compound; method; remark; result
tantalum nitride (101̄0) [P6̄2m] grown on rhombohedral gallium oxide (0001); r2SCAN+rVV10; this method failed a lab check: work of separation; ideal work of separation (W_sep) 2.89 J/m²
gallium phosphide (110) grown on gallium arsenide (110); r2SCAN+rVV10; -; "ideal work of adhesion 1.87 J/m²; smallest atom-to-atom distance between the two slabs 2.37 Å; interface dipole energy 0.09 eV"
I4/mmm TaNi2(112) on P212121 BeO2H2(001); r2SCAN+rVV10; this method failed a lab check: work of separation; ideal work of separation (W_sep) 1.38 J/m²
Nb₂Se₃ (101̄) grown on lutetium oxide (100); r2SCAN+rVV10; this method failed a lab check: work of separation; ideal work of separation (W_sep) 1.15 J/m²
nickel (111) grown on ruthenium (0001); r2SCAN+rVV10; -; "ideal work of separation (W_sep) 4.78 J/m²; shortest nearest-neighbour distance across the interface 2.38 Å; ΔΦ (Ni relative to Ru) 0.05 eV"
CuPd (110) bonded to lanthanum aluminate (101̄0) (rhombohedral perovskite type); r2SCAN+rVV10; this method failed a lab check: a work of adhesion's change between two substrates; "separation work 1.20 J/m²; Wad (capped at 2γ_metal) 1.20 J/m²; Young–Dupré contact angle 113 degrees"
trigonal lanthanum oxide (0001) grown on yttrium oxyfluoride (0001); r2SCAN+rVV10; -; "ideal work of separation (W_sep) 1.32 J/m²; shortest nearest-neighbour distance across the interface 2.43 Å; interface dipole potential -1.06 eV"
palladium (001) bonded to calcium zirconate (001) (orthorhombic perovskite type); r2SCAN+rVV10; this method failed a lab check: a work of adhesion's change between two substrates; "separation work 1.38 J/m²; Wad (capped at 2γ_metal) 1.38 J/m²; Young–Dupré contact angle 110 degrees"
hafnium disilicide (001) grown on gadolinium aluminate (001); r2SCAN+rVV10; this method failed a lab check: work of separation; ideal work of separation (W_sep) 1.43 J/m²
BaCu₂O₂ (101) grown on magnesium oxide (100); r2SCAN+rVV10; -; "ideal work of separation (W_sep) 0.59 J/m²; shortest nearest-neighbour distance across the interface 2.07 Å; interface dipole potential -1.38 eV"
gold(I) bromide (001) grown on indium monoselenide (0001) [P6̄m2]; r2SCAN+rVV10; -; "ideal work of separation (W_sep) 0.19 J/m²; shortest nearest-neighbour distance across the interface 3.41 Å; interface dipole potential -0.02 eV"
iridium (110) grown on NdRhO₃ (100); r2SCAN+rVV10; this method failed a lab check: work of separation; ideal work of separation (W_sep) 3.14 J/m²
titanium (0001) bonded to osmium dioxide (101) (rutile type); r2SCAN+rVV10; this method failed its lab check; "separation work 6.12 J/m²; Wad (capped at 2γ_metal) 4.81 J/m²; Young–Dupré contact angle 0 degrees"
Ba₂NF (101̄4) grown on CZTSe (001); r2SCAN+rVV10; -; "ideal work of separation (W_sep) 1.63 J/m²; shortest nearest-neighbour distance across the interface 1.93 Å; interface dipole potential -3.42 eV"
gallium arsenate (0001) grown on neodymium oxide (0001); r2SCAN+rVV10; -; "ideal work of separation (W_sep) 1.76 J/m²; shortest nearest-neighbour distance across the interface 1.81 Å; interface dipole potential 1.33 eV"
gadolinium stannate (110) grown on tetragonal zirconia (100); r2SCAN+rVV10; -; "ideal work of separation (W_sep) 1.75 J/m²; shortest nearest-neighbour distance across the interface 2.01 Å; interface dipole potential -0.25 eV"
niobium (110) grown on cubic gallium nitride (110); r2SCAN+rVV10; this method failed a lab check: work of separation; ideal work of separation (W_sep) 3.70 J/m²
platinum (001) bonded to hafnium oxide (101) (tetragonal zirconia structure); r2SCAN+rVV10; this method failed a lab check: a work of adhesion's change between two substrates; "separation work 1.40 J/m²; Wad (capped at 2γ_metal) 1.40 J/m²; Young–Dupré contact angle 116 degrees"
scandium oxysulfide (0001) grown on CdZnTe₂ (112) [zincblende (110)]; r2SCAN+rVV10; -; "ideal work of separation (W_sep) 0.30 J/m²; shortest nearest-neighbour distance across the interface 2.00 Å; interface dipole potential -0.56 eV"
C2/m Sc2Si2O7(010) on Fm-3m GeTe(111); r2SCAN+rVV10; -; "ideal work of separation (W_sep) 0.77 J/m²; shortest nearest-neighbour distance across the interface 1.97 Å; interface dipole potential -1.31 eV"
P21/c NdS2(100) on Fm-3m KH(100); r2SCAN+rVV10; -; "ideal work of separation (W_sep) 0.46 J/m²; shortest nearest-neighbour distance across the interface 3.00 Å; interface dipole potential 2.16 eV"
ruthenium (0001) bonded to Ti-ended titanium diboride (0001) (aluminium diboride type); r2SCAN+rVV10; -; "separation work 5.93 J/m²; Wad (capped at 2γ_metal) 5.93 J/m²; Young–Dupré contact angle 34 degrees; interfacial distance 2.24 Å"
potassium oxide (110) grown on HgCdTe₂ (001) [zincblende (100)]; r2SCAN+rVV10; -; "ideal work of separation (W_sep) 0.75 J/m²; shortest nearest-neighbour distance across the interface 2.13 Å; interface dipole potential -2.23 eV"
Pt₃Ge (112) grown on NbGa₃ (001); r2SCAN+rVV10; -; "ideal work of separation (W_sep) 3.40 J/m²; shortest nearest-neighbour distance across the interface 2.40 Å; ΔΦ (Pt₃Ge relative to NbGa₃) 0.62 eV"
ruthenium diantimonide (101) grown on iron(II) fluoride (110); r2SCAN+rVV10; -; "ideal work of separation (W_sep) 0.91 J/m²; shortest nearest-neighbour distance across the interface 2.30 Å; interface dipole potential -0.06 eV"
two-layer AcTe₃ slab; r2SCAN+rVV10; this method failed a lab check: work of separation; work of adhesion (Wad) 0.339 J/m²
diiron boride (101) grown on Cr₃C (001); r2SCAN+rVV10; -; "ideal work of separation (W_sep) 5.84 J/m²; shortest nearest-neighbour distance across the interface 2.18 Å; ΔΦ (Fe₂B relative to Cr₃C) -0.20 eV"
SrMg (100) grown on HgCdTe₂ (001) [zincblende (100)]; r2SCAN+rVV10; this method failed a lab check: work of separation; ideal work of separation (W_sep) 1.55 J/m²
MgCu₂ (100) grown on zinc silicon arsenide (100); r2SCAN+rVV10; this method failed a lab check: work of separation; ideal work of separation (W_sep) 1.71 J/m²
P63/mmc Zr(0001) on F-43m InSb(111)A; r2SCAN+rVV10; this method failed a lab check: work of separation; ideal work of separation (W_sep) 2.44 J/m²
HoTl (100) grown on AlInP₂ (001) [zincblende (100)]; r2SCAN+rVV10; this method failed a lab check: work of separation; ideal work of separation (W_sep) 2.69 J/m²
zirconium dihydride (101) grown on silver (100); r2SCAN+rVV10; -; "ideal work of separation (W_sep) 1.96 J/m²; shortest nearest-neighbour distance across the interface 2.12 Å; ΔΦ (ZrH₂ relative to Ag) -0.56 eV"